formula	theory	remark	thermodynamic threshold (T = 0 K) [eV]
gas-phase dissociative ionization e⁻ + AlMe3(NHMe2) → AlMe2(NHMe2)⁺ + CH3 + 2 e⁻	PBE0-D3(BJ)//ωB97X-D3(BJ)	not checked against measurements	8.28
production of NCO⁻ plus Zn(NCO) by dissociative attachment of a free electron to vapor-phase Zn(NCO)2	PBE0-D3(BJ)//ωB97X-D3(BJ)	not checked against measurements	0.91